| Formula | System | Theory | Remark | Result |
|---|---|---|---|---|
| α-cristobalite SiO2(101) (Si-H coverage 4.9 nm⁻²) | reaction Si-H* + RuCp2 → Si-Ru(C5H5)* + CpH (RuCp2 = bis(cyclopentadienyl)ruthenium), in-plane cell area 1.63 nm², pressure of the gas 10 Pa | transition-state theory on r²SCAN+rVV10 | not checked against measurements | Ea,des of the gaseous product at 250 °C (Arrhenius) 0.64 eV; log10 of the prefactor of desorption of the gaseous product in s⁻¹ at 250 °C 17.0; base-10 logarithm of the product desorption rate constant in s⁻¹ at 250 °C 10.8 |
| amorphous HfO2 surface with an OH density of 6.7 nm⁻² | reaction [C4H9S]* + HfCpCl3 → Cl* + [C4H9S]Hf(C5H5)Cl2 (HfCpCl3 = trichloro(cyclopentadienyl)hafnium) at a full inhibitor layer of butanethiol (bound by BuSH + OH* → C4H9S* + H2O; 3.3 per nm²), in-plane cell area 1.19 nm², pressure of the gas 10 Pa | transition-state theory on ωB97M-V//r²SCAN+rVV10 | not checked against measurements; in the adsorbed product the ligand only bridges to the surface; one patch of a glass that a learned potential made; with estimated vibrations | Ea,des of the gaseous product at 250 °C (Arrhenius) 1.09 eV; base-10 logarithm of the product desorption rate constant in s⁻¹ at 250 °C 9.4 |
| a-Si3N4 slab terminated by NH2 (4.3 nm⁻²) and NH (4.3 nm⁻²) | reaction Ru(tmm)(CO)3 → Ru(tmm)(CO)2* + CO (Ru(tmm)(CO)3 = tricarbonyl(trimethylenemethane)ruthenium) at a full inhibitor layer of pinacolborane (bound by HBpin + H* → BC6H12O2* + H2; 1.7 per nm²), less one molecule per cell,, in-plane cell area 1.16 nm², pressure of the gas 10 Pa | transition-state theory on HSE06-D3(BJ)//r²SCAN+rVV10 | not checked against measurements; its edge-sharing tetrahedra may be unusually reactive; one patch of a glass that a learned potential made; the slab has a lower form; with estimated vibrations | Ea,des of the gaseous product at 250 °C (Arrhenius) 0.28 eV; base-10 logarithm of the product desorption rate constant in s⁻¹ at 250 °C 11.5 |